First-principles data

| Crystal | Symmetry | System | Theory | Remark | Result |
|---|---|---|---|---|---|
| BSb | - | germanium-for-boron substitution (Ge_B) in a sheet, 1 in 16 | HSE06 | - | net magnetic moment of the simulation cell (spin only) 1 μ_B; highest spin moment of any atom 0.132 μ_B |
| zinc-blende BP | - | silicon-for-phosphorus substitution (Si_P), 1 in 27 | B3LYP | doubtful | net magnetic moment of the simulation cell (spin only) 0.248 μ_B; highest spin moment of any atom 0.018 μ_B |
| ordered Sn0.75Si0.25O2 | R-3, #148 | bismuth-for-tin substitution (Bi_Sn), 1 in 6 | PBE | doubtful: the moment doesn't fit the electron count, so bands are partly filled on this k-mesh | net magnetic moment of the simulation cell (spin only) 0.873 μ_B; highest spin moment of any atom 0.163 μ_B |
| 3C-SiC | F-43m | Sb substituting for Si, 1 in 16 | PBE+D3(BJ) | doubtful | net magnetic moment of the simulation cell (spin only) 0.000 μ_B; highest spin moment of any atom 0.000 μ_B |
| ScBi2AlO6 | R3, #146 | cadmium-for-bismuth substitution (Cd_Bi) (site 1 of 2), 25% Cd | LDA | - | net magnetic moment of the simulation cell (spin only) 0.935 μ_B; highest spin moment of any atom 0.121 μ_B |
| MoSeS | P-3m1, #164 | neutral molybdenum on the sulfur site (Mo_S), under +3.6% of biaxial strain in the (0001) plane (on the ordered crystal's own axes), 24-atom cell | r²SCANh | - | net magnetic moment of the simulation cell (spin only) 2 μ_B; highest spin moment of any atom 1.876 μ_B |
| orthorhombic CaCl2 | Pnnm, #58 | sulfur-for-chlorine substitution (S_Cl), 25% S | LDA | - | net magnetic moment of the simulation cell (spin only) 1 μ_B; highest spin moment of any atom 0.629 μ_B |
| beta-Si3N4 | - | sulfur-for-nitrogen substitution (S_N) (site 1 of 2), 1 in 16 | PBEsol | - | net magnetic moment of the simulation cell (spin only) 1 μ_B; highest spin moment of any atom 0.372 μ_B |
| ordered Ba0.5Sr0.5Hf0.5Ti0.5O3 | F-43m, #216 | fluorine-for-oxygen substitution (F_O), 1 in 24 | PBE | doubtful | net magnetic moment of the simulation cell (spin only) 0.142 μ_B; highest spin moment of any atom 0.024 μ_B |
| ordered W0.5Mo0.5Se2 | P-6m2, #187 | antimony-for-tungsten substitution (Sb_W), 1 in 4 | PBE0 | - | net magnetic moment of the simulation cell (spin only) 1 μ_B; highest spin moment of any atom 0.309 μ_B |
| MgTa2O6 | P42/mnm | Ir substituting for Ta, 1 in 8 | PBEsol | - | net magnetic moment of the simulation cell (spin only) 2.001 μ_B |
| In6As5Sb | P3m1, #156 | cadmium-for-indium substitution (Cd_In) (site 2 of 6), 16.7% Cd | PBE | doubtful | net magnetic moment of the simulation cell (spin only) 0.000 μ_B; highest spin moment of any atom 0.000 μ_B |
| wurtzite AlN | P6_3mc, #186 | tin-for-aluminum substitution (Sn_Al), 1 in 18 | r2SCAN | - | net magnetic moment of the simulation cell (spin only) 0.994 μ_B; highest spin moment of any atom 0.177 μ_B |
| Ga5AlP6 | P3m1, #156 | neutral vacant phosphorus site (Va_P) (site 5 of 6), 36-atom cell | r2SCAN | - | net magnetic moment of the simulation cell (spin only) 1 μ_B; highest spin moment of any atom 0.062 μ_B |
| rutile GeO2 | - | phosphorus-for-oxygen substitution (P_O), 6.25% P | LDA | - | net magnetic moment of the simulation cell (spin only) 0.981 μ_B; highest spin moment of any atom 0.349 μ_B |
| Y4Sb2S3 | P-6m2, #187 | germanium-for-antimony substitution (Ge_Sb) (site 1 of 2), 25% Ge | HSEsol | doubtful | net magnetic moment of the simulation cell (spin only) 0.012 μ_B; highest spin moment of any atom 0.004 μ_B |
| ordered W0.5Mo0.5SSe | P3m1, #156 | neutral vacant tungsten site (Va_W), 24-atom cell | LDA | - | net magnetic moment of the simulation cell (spin only) 0.007 μ_B; highest spin moment of any atom 0.001 μ_B |
| ordered Ge1.5Si1.5N4 | P-6, #174 | neutral vacant germanium site (Va_Ge), 28-atom cell | r2SCAN | - | net magnetic moment of the simulation cell (spin only) 4 μ_B |
| BaHfO2S | P4mm | Fe substituting for Hf, 1 in 8 | r2SCAN | - | net magnetic moment of the simulation cell (spin only) 4 μ_B; highest spin moment of any atom 3.041 μ_B |
| ordered Ge0.5Si2.5N4 | Pm, #6 | carbon-for-nitrogen substitution (C_N) (site 5 of 8), 6.25% C | r2SCAN | - | net magnetic moment of the simulation cell (spin only) 0.999 μ_B; highest spin moment of any atom 0.386 μ_B |
| ilmenite-type MgMnO3 | - | neutral vacant magnesium site (Va_Mg), 40-atom cell | PBEsol | doubtful: the moment doesn't fit the electron count, so bands are partly filled on this k-mesh | net magnetic moment of the simulation cell (spin only) 1.817 μ_B; highest spin moment of any atom 2.627 μ_B |
| double perovskite Ba2MgWO6 | Fm-3m, #225 | copper-for-magnesium substitution (Cu_Mg), 1 in 4 | r2SCAN | - | net magnetic moment of the simulation cell (spin only) 1 μ_B; highest spin moment of any atom 0.647 μ_B |
| MgSeO4 | Cmcm, #63 | niobium-for-selenium substitution (Nb_Se), 1 in 6 | AM05 | - | net magnetic moment of the simulation cell (spin only) 1 μ_B; highest spin moment of any atom 0.283 μ_B |
| HfSiC2 | P3m1, #156 | nitrogen-for-carbon substitution (N_C) (next to 4 Si), 25% N | HSE06 | doubtful | net magnetic moment of the simulation cell (spin only) 0.040 μ_B; highest spin moment of any atom 0.011 μ_B |
| ordered Hf0.5Zr0.5GeO4 | I-4, #82 | aluminum-for-germanium substitution (Al_Ge) (site 2 of 2), 1 in 4 | PBEsol | - | net magnetic moment of the simulation cell (spin only) 1 μ_B; highest spin moment of any atom 0.102 μ_B |
| CdZnTe2 | P3m1 | B substituting for Zn, under +1.5% of biaxial strain in the (0001) plane, 1 in 9 | revTPSS | doubtful | net magnetic moment of the simulation cell (spin only) 0.498 μ_B; highest spin moment of any atom 0.087 μ_B |
| Zn2TiO4 | P4_322, #95 | antimony-for-titanium substitution (Sb_Ti), 1 in 4 | LDA | doubtful: the moment doesn't fit the electron count, so bands are partly filled on this k-mesh | net magnetic moment of the simulation cell (spin only) 0.874 μ_B; highest spin moment of any atom 0.389 μ_B |
| As2FeAlO6 | R3m | neutral O interstitial, 40-atom cell | PBEsol | - | net magnetic moment of the simulation cell (spin only) 20 μ_B; highest spin moment of any atom 3.979 μ_B |
| Tl2VCS | P-6m2, #187 | phosphorus-for-carbon substitution (P_C), 1 in 7 | HSE06 | - | net magnetic moment of the simulation cell (spin only) 8.168 μ_B; highest spin moment of any atom 1.265 μ_B |
| ZnO | F-43m, #216 | gold-for-zinc substitution (Au_Zn), 1 in 16 | PBE | - | net magnetic moment of the simulation cell (spin only) 0.925 μ_B; highest spin moment of any atom 0.291 μ_B |
| ordered Sn0.25Si0.75O2 | Immm, #71 | neutral vacant silicon site (Va_Si) (6-fold site), 36-atom cell | PBE | - | net magnetic moment of the simulation cell (spin only) 3.905 μ_B; highest spin moment of any atom 0.460 μ_B |
| Mo4S3Se5 | P3m1 | Nb substituting for Mo (site 1 of 4), 1 in 12 | rev-vdW-DF2 | doubtful | net magnetic moment of the simulation cell (spin only) 0.140 μ_B; highest spin moment of any atom 0.030 μ_B |